{"formula": "Zr4NiS8", "sg": "C2/m", "case": "neutral C interstitial, 26-atom cell, from the pure elements", "xc": "BLYP", "remark": "doubtful: it includes the strain energy of another functional's geometry", "defect formation enthalpy ΔH_f [eV]": 4.97}
{"formula": "BiSn3Mg4Ba2", "sg": "P-4m2, No. 115", "case": "neutral Sn vacancy (5-fold site), 30-atom cell, from the pure elements", "xc": "DFT-HSE06", "remark": "doubtful: it includes the strain energy of another functional's geometry", "defect formation enthalpy ΔH_f [eV]": 2.59}
{"formula": "Ga4Ag8Sr", "sg": "C2/m, No. 12", "case": "neutral Ag vacancy (14-fold site), 26-atom cell, from the pure elements", "xc": "DFT-HSE06", "remark": "doubtful: it includes the strain energy of another functional's geometry", "defect formation enthalpy ΔH_f [eV]": 0.58}
{"formula": "Ti5V3C4", "sg": "Cm", "case": "neutral C vacancy (site 1 of 4), 36-atom cell, from the pure elements", "xc": "MS-B86bl", "remark": "doubtful: it includes the strain energy of another functional's geometry", "defect formation enthalpy ΔH_f [eV]": 2.53}
{"formula": "ordered HfS0.25Se1.5Te0.25", "sg": "Cm, No. 8", "case": "neutral Hf vacancy (next to 2 S, 2 Se and 2 Te), 36-atom cell, from the pure elements", "xc": "r2SCAN+D3(BJ)", "defect formation enthalpy ΔH_f [eV]": 6.63}
{"formula": "Au2CaSr2", "sg": "P4/mbm, No. 127", "case": "neutral Au vacancy, 40-atom cell, from the pure elements", "xc": "MACE-MPA-0 (machine-learned potential)", "defect formation enthalpy ΔH_f [eV]": 1.68}
{"formula": "CuIr2Sc4Mg", "sg": "R-3m, No. 166", "case": "neutral Cu on the Mg site, 32-atom cell, from the pure elements", "xc": "DFT-PBEsol", "defect formation enthalpy ΔH_f [eV]": -0.49}
{"formula": "CdScCsCl6", "sg": "P312, No. 149", "case": "neutral Cd on the Cl site, 27-atom cell, from the pure elements", "xc": "r2SCAN+D3(BJ)", "defect formation enthalpy ΔH_f [eV]": 4.64}
{"formula": "ordered In0.5Ga0.5BAs2", "sg": "P1, No. 1", "case": "neutral Ga vacancy, 32-atom cell, from the pure elements", "xc": "r2SCAN+D3(BJ)-ATM", "defect formation enthalpy ΔH_f [eV]": 2.41}
{"formula": "Pt3Sn2S2Se8", "sg": "P3m1, No. 156", "case": "neutral native Se interstitial, 45-atom cell, from the pure elements", "xc": "r2SCAN+D3(BJ)", "defect formation enthalpy ΔH_f [eV]": 1.58}
{"formula": "Y2CI2", "sg": "P-3m1, No. 164", "case": "neutral Y vacancy, 45-atom cell, from the pure elements", "xc": "rVV10", "remark": "doubtful", "defect formation enthalpy ΔH_f [eV]": 5.91}
{"formula": "Al4ScLa", "sg": "C2/m, No. 12", "case": "neutral Sc on the La site, 36-atom cell, from the pure elements", "xc": "DFT-PBEsol", "defect formation enthalpy ΔH_f [eV]": 0.04}
{"formula": "PtSn2TiSe8", "sg": "P1, No. 1", "case": "neutral native Se interstitial, 24-atom cell, from the pure elements", "xc": "GAM", "remark": "doubtful: it includes the strain energy of another functional's geometry", "defect formation enthalpy ΔH_f [eV]": 1.61}
{"formula": "CoOsBaO6", "sg": "P312, No. 149", "case": "neutral native Co interstitial, 27-atom cell, from the pure elements", "xc": "r2SCAN+rVV10", "defect formation enthalpy ΔH_f [eV]": -0.91}
{"formula": "TaNb3Al12", "sg": "P2/m", "case": "neutral Ta-on-Al antisite (site 3 of 6), 32-atom cell, from the pure elements", "xc": "DFT-PBEsol", "defect formation enthalpy ΔH_f [eV]": 1.82}
{"formula": "CdLaCsTe3", "sg": "Cmcm, No. 63", "case": "neutral Te vacancy (5-fold site), 36-atom cell, from the pure elements", "xc": "DFT-PBEsol", "defect formation enthalpy ΔH_f [eV]": 2.21}